formula	symmetry	case	method	result
HZO	Pc	(100) biaxial strain, ε_∥ = +2%, ε_⊥ = 0	HSE06@PBE	calculated E_g^dir 5.810 eV
YGaO3	C2/m	-	GGA-PBE	mean distance d_avg of the 6 nearest atoms from the Y site 2.285 Å